Computed values

Crystal, Symmetry, System, Method, Energy relative to the unstrained structure [meV atom⁻¹], Uniaxial stress σ (positive in tension) [GPa]
monoclinic Al₂In₂PAsSb₂, "Cm, #8", -1.5% [100] uniaxial strain, BEEF-vdW, 1.757, -1.279